First-principles data

## C14 Laves phase NbFe$_{2}$ (P6$_{3}$/mmc, hexagonal)
r2SCAN results
modulus of elasticity in shear: 94 GPa
tensile modulus: 238 GPa

## Zr4PtB6 (P-6m2)
r2SCAN results
modulus of elasticity in shear: 128.2 GPa
tensile modulus: 321 GPa

## V3CrGe4 (R3)
r2SCAN results
modulus of elasticity in shear: 83 GPa
tensile modulus: 204 GPa

## TiGeO$_{4}$ (Cmmm, orthorhombic)
r2SCAN+U results
modulus of elasticity in shear: 134 GPa
tensile modulus: 338 GPa

## FeTi$_{3}$N$_{2}$ (P6$_{3}$/mmc, hexagonal)
PBEsol results
modulus of elasticity in shear: 97 GPa
tensile modulus: 253 GPa

## CaCoO$_{2}$ (P6$_{3}$mc, hexagonal)
r2SCAN+U results
modulus of elasticity in shear: 43 GPa
tensile modulus: 115 GPa

## BiB$_{3}$O$_{6}$ (C2, monoclinic)
r2SCAN+rVV10 results
modulus of elasticity in shear: 38 GPa
tensile modulus: 92 GPa

## Ta$_{4}$W (I4/m, tetragonal)
r2SCAN results
modulus of elasticity in shear: 75 GPa
tensile modulus: 202 GPa
expt.: Ta0.8W0.2 (alloy, Im-3m): Young's modulus 269 GPa (polycrystal, powder metallurgy, read from smoothed curve)

## MnF$_{3}$ (I4$_{1}$/a, tetragonal)
r2SCAN+U results
modulus of elasticity in shear: 27 GPa
tensile modulus: 69 GPa

## Ta2Ni8Cu2Zn5Al3 (R-3m)
r2SCAN results
modulus of elasticity in shear: 45 GPa
tensile modulus: 124 GPa

## Zr$_{2}$Nb$_{2}$Mn$_{6}$ZnGa (P$\bar{3}$m1, trigonal)
r2SCAN results
modulus of elasticity in shear: 82 GPa
tensile modulus: 193 GPa

## TaMoMn$_{4}$ (P6$_{3}$mc, hexagonal)
r2SCAN results
modulus of elasticity in shear: 107 GPa
tensile modulus: 245 GPa